{"formula": "ruthenium metal", "sg": "Fm-3m", "case": "constant hydrostatic P = −2 GPa, tension ∥ [111], other σij relaxed, σ and ε referenced to the state under P alone", "xc": "DFT (r2SCAN)", "remark": "past the first instability in r2SCAN", "distance between the Ru-Ru neighbours that the load stretches most (at 5% tensile strain) [Å]": 2.765, "distance between the Ru-Ru neighbours that the load stretches most (at 7.5% tensile strain) [Å]": 2.808, "distance between the Ru-Ru neighbours that the load stretches most (at 10% tensile strain) [Å]": 2.852, "distance between the Ru-Ru neighbours that the load stretches most (at 12.5% tensile strain) [Å]": 2.896, "distance between the Ru-Ru neighbours that the load stretches most (at 15% tensile strain) [Å]": 2.940, "distance between the Ru-Ru neighbours that the load stretches most (at 17.5% tensile strain) [Å]": 2.984}